DFT results

Crystal & Space group & System & Functional & Remark & Result \\
\hline
Be$_{4}$ON$_{2}$ & R3m & La-for-Be substitution & the study of a defect in HSE06 (with r²SCAN+rVV10's lattice and size correction) & - & La's donor level below the conduction-band bottom, by HSE06 0.90 eV; defect's acceptor level by HSE06, above the valence-band top 4.89 eV; defect's deepest level by HSE06, from the nearer band edge 0.90 eV \\
TaMgYSrO$_{6}$ & Pc & La-for-Mg substitution & the study of a defect in HSE06 (with r²SCAN's lattice and size correction) & - & La's donor level below the conduction-band bottom, by HSE06 0.77 eV; defect's acceptor level by HSE06, above the valence-band top 5.25 eV; defect's deepest level by HSE06, from the nearer band edge 0.77 eV \\
cadmium gallium selenide & R3 & La-for-Cd substitution & a hydrogen-like model (on r²SCAN+rVV10's band mass) & a hydrogen-like estimate & La's donor level below the conduction-band bottom, by HSE06 0.03 eV; defect's deepest level by HSE06, from the nearer band edge 0.03 eV \\
strontium calcium oxide Sr$_{2}$CaO$_{3}$ & C2/m & La-for-Sr substitution & the study of a defect in HSE06 (with r²SCAN+rVV10's lattice and size correction) & - & La's donor level below the conduction-band bottom, by HSE06 0.14 eV; defect's deepest level by HSE06, from the nearer band edge 0.14 eV \\